Computed values

r2SCAN+rVV10 run on initially bare hexagonal La2O3(0001), after replacing 3.3 O per nm² by 2 Br each, 1.20 nm² cell (remark: a rebuilt layer, which a real surface needn't reach; from a provisional projection) finished: mean ICOHP per Br–La bond, added Br with 3 La neighbours = -2.36 eV, ⟨ICOBI⟩(Br–La), added Br, CN_La = 3 = 0.40